First-principles data

- SiH₂Cl₂ on an AlN(0001) slab with NH₂ on three out of four top Al atoms and NH₃ on the others, coverage 1.00 per nm², intact: r2SCAN+rVV10 (remark: not checked against measurements; the slab has an unscreened polarization field) adsorption energy (negative if bound) -0.36 eV
- HF/fluorinated α-Al₂O₃(0001) (15.3 bridging F nm⁻²), coverage 0.73 per nm², intact: rev-vdW-DF2//r2SCAN+rVV10 (remark: not checked against measurements) adsorption energy (negative if bound) -0.12 eV
- NH₃ on α-cristobalite SiO₂ (101) with 4.9 Cl per square nanometre, coverage 0.61 per nm², intact: r2SCAN+rVV10 (remark: not checked against measurements) adsorption energy (negative if bound) -0.29 eV
- aniline adsorbed on fluorinated anatase TiO2(101), with 5.2 terminal F and 5.2 bridging F per nm², coverage 0.86 per nm², intact: HSE06-D3//r2SCAN+rVV10 (remark: not checked against measurements; the program warned about an electronic state; the gap nearly closes, so it's sensitive to the cell and method) adsorption energy (negative if bound) -0.73 eV
- MoCl₅ on the bare (111) surface of bixbyite Y₂O₃, coverage 0.52 per nm², intact: RPBE-D3//r2SCAN+rVV10 (remark: not checked against measurements; at best metastable, as a reacted form is lower in r2SCAN+rVV10) adsorption energy (negative if bound) -3.82 eV
- atomic Cl adsorbed on Co/Si-terminated CoSi(100) precovered with 8.5 Cl per nm², 1.17 nm² cell: optB88-vdW//rev-vdW-DF2 (remark: the same calculation in rev-vdW-DF2 missed its lab check on clean surfaces; the surface itself rearranges; the layer rearranges into a higher form than its reference, and a lower one may exist) adsorption energy (negative if bound) -2.02 eV, change in adsorption energy from the clean surface (positive if weaker) 1.39 eV
- NF₃ on clean β-Ga₂O₃(010), coverage 0.73 per nm², intact: ωB97M-V//r2SCAN+rVV10 (remark: not checked against measurements; the surface is metastable, as it has a lower form; at best metastable, as a reacted form is lower in r2SCAN+rVV10) adsorption energy (negative if bound) -0.48 eV
- TiCl₄ on 1 ML OH-capped 4H-SiC(0001) (one OH atop each top Si), coverage 1.02 per nm², intact: HSE06-D3//r2SCAN+rVV10 (remark: not checked against measurements; an idealized termination) adsorption energy (negative if bound) -0.50 eV
- SiCl₄ adsorbed on hydroxylated m-ZrO₂(1̄11), 4.5 bridging OH nm⁻², coverage 0.75 per nm², intact: HSE06-D3//r2SCAN+rVV10 (remark: not checked against measurements; partly dissociated, with a bond stretched by over 18%; a bond of the surface opens) adsorption energy (negative if bound) -2.68 eV
- AlBr_ads on molybdenum (321): RPBE//rev-vdW-DF2 (remark: the same calculation in rev-vdW-DF2 missed its lab check; some starts fell apart, so it may be short-lived) adsorption energy (negative if bound) -3.16 eV, formation energy (against Al(s), HBr(g) and H2(g)) -2.85 eV
- N₂/Si(100) adsorption system, bare p(2×2) substrate with buckled dimers, coverage 0.85 per nm², intact: rev-vdW-DF2//r2SCAN+rVV10 (remark: the same calculation in r2SCAN+rVV10 missed its lab check) adsorption energy (negative if bound) -0.19 eV
- SiO adsorbed on Ru/Si-terminated CsCl-type RuSi(110): RPBE//rev-vdW-DF2 (remark: the same calculation in rev-vdW-DF2 missed its lab check; a pose that displaces a surface atom is lower) adsorption energy (negative if bound) -1.61 eV, formation energy (against H2O(g), SiH4(g) and H2(g)) -0.26 eV
- PF₃ adsorbed on the Ru(0001) surface precovered with 3.8 × 10^14 N atoms/cm², 1.59 nm² cell: optB88-vdW//rev-vdW-DF2 (remark: the same calculation in rev-vdW-DF2 missed its lab check on clean surfaces) adsorption energy (negative if bound) -1.63 eV
- AlH2I adsorbed on Al-terminated RuAl(100): optB88-vdW//rev-vdW-DF2 (remark: the same calculation in rev-vdW-DF2 missed its lab check) adsorption energy (negative if bound) -2.59 eV, formation energy (against Al(s), HI(g) and H2(g)) -2.83 eV
- SiMe3(OMe) adsorbed on diamond(100)-(2×1), with one H on each dimer atom, coverage 0.99 per nm², intact: RPBE-D3//r2SCAN+rVV10 (remark: not checked against measurements) adsorption energy (negative if bound) -0.42 eV
- dicobalt hexacarbonyl tert-butylacetylene adsorbed on amorphous InGaZnO4 with 6.9 OH per nm², coverage 0.43 per nm², intact: RPBE-D3//r2SCAN+rVV10 (remark: not checked against measurements; one small patch, and a learned potential made the glass; the surface is metastable, as it has a lower form) adsorption energy (negative if bound) -0.90 eV
- WF₆ adsorbed on single-layer MoS₂ without a substrate, coverage 0.72 per nm², intact: RPBE-D3//r2SCAN+rVV10 (remark: not checked against measurements) adsorption energy (negative if bound) -0.31 eV
- SiBr3I adsorbed on Si-terminated tetragonal WSi2(112): rev-vdW-DF2 (remark: this method missed its lab check; an adsorbate has partly split) adsorption energy (negative if bound) -1.11 eV, formation energy (against HBr(g), SiH4(g), HI(g) and H2(g)) -4.02 eV
- NH₃ on β-Si₃N₄(0001) with surface coverages of 6.0 OH/nm² and 6.0 NH/nm², coverage 0.67 per nm², intact: HSE06-D3//r2SCAN+rVV10 (remark: not checked against measurements; the surface is metastable, as it has a lower form) adsorption energy (negative if bound) -0.67 eV
- Al(CH3CH(CH2)CH3)2F adsorbed on Al/Co-terminated CoAl(110): rev-vdW-DF2 (remark: this method missed its lab check; some starts fell apart, so it may be short-lived) adsorption energy (negative if bound) -1.99 eV, formation energy (against Al(s), CH4(g), HF(g) and H2(g)) 1.80 eV
- CH2F2 adsorbed on bare Ir(111), coverage 0.98 per nm², intact: rev-vdW-DF2 (remark: the same calculation in r2SCAN+rVV10 missed its lab check) adsorption energy (negative if bound) -0.21 eV
- atomic Cl adsorbed on Pt(111), with a quarter layer of O in fcc hollows (2×2), coverage 0.94 per nm²: vdW-DF2 (remark: not checked against measurements) adsorption energy (negative if bound) -2.17 eV, adsorption energy (against half a free Cl2 molecule) -1.03 eV
- Hacac(ads) on Rh(111), Hacac: acetylacetone (enol): r2SCAN+rVV10//rev-vdW-DF2 (remark: the same calculation in rev-vdW-DF2 missed its lab check; the slab's lower magnetic state isn't used) adsorption energy (negative if bound) -2.06 eV, formation energy (against CH4(g), H2O(g) and H2(g)) 3.96 eV
- atomic Br on the mixed Al/Sc-terminated Al₃Sc(111) surface: optB88-vdW//rev-vdW-DF2 (remark: the same calculation in rev-vdW-DF2 missed its lab check) adsorption energy (negative if bound) -3.55 eV, formation energy (against HBr(g) and H2(g)) -1.93 eV
- Hf(NMe2)4 adsorbed on bare CoSi2(111), ending in a Si-Co-Si trilayer, coverage 0.91 per nm², intact: vdW-DF2 (remark: not checked against measurements) adsorption energy (negative if bound) -1.29 eV
- SiI₃OH on Si-terminated Mo₅Si₃(110): r2SCAN+rVV10//rev-vdW-DF2 (remark: the same calculation in rev-vdW-DF2 missed its lab check) adsorption energy (negative if bound) -1.05 eV, formation energy (against H2O(g), SiH4(g), HI(g) and H2(g)) -4.00 eV
- BCl₃ on θ-TaN(0001), clean Ta-terminated slab, coverage 1.12 per nm², intact: r2SCAN+rVV10 (remark: this method missed its lab check; the surface is metastable, as it has a lower form; at best metastable, as a reacted form is lower in r2SCAN+rVV10) adsorption energy (negative if bound) -2.84 eV
- SiF4 adsorbed on bare TiN(100), coverage 0.86 per nm², intact: rev-vdW-DF2 (remark: the same calculation in r2SCAN+rVV10 missed its lab check) adsorption energy (negative if bound) -1.39 eV
- SiCl₄ adsorbed at the bare (110) facet of GaAs, coverage 0.74 per nm², intact: rev-vdW-DF2//r2SCAN+rVV10 (remark: the same calculation in r2SCAN+rVV10 missed its lab check; at best metastable, as a reacted form is lower in r2SCAN+rVV10) adsorption energy (negative if bound) -0.39 eV
- Si₂Cl₆/chlorinated m-HfO₂(1̄11) with 2.3 terminal + 6.9 bridging Cl nm⁻², coverage 0.76 per nm², intact: HSE06-D3//r2SCAN+rVV10 (remark: not checked against measurements) adsorption energy (negative if bound) -0.67 eV
- BCl3 adsorbed on bare InP(110), coverage 0.68 per nm², intact: HSE06-D3//r2SCAN+rVV10 (remark: the same calculation in r2SCAN+rVV10 missed its lab check) adsorption energy (negative if bound) -1.63 eV
- CuCl on the Al-terminated (001) surface of θ-phase CuAl₂: rev-vdW-DF2 (remark: this method missed its lab check; some starts fell apart, so it may be short-lived) adsorption energy (negative if bound) -3.32 eV, formation energy (against Cu(s), HCl(g) and H2(g)) -1.24 eV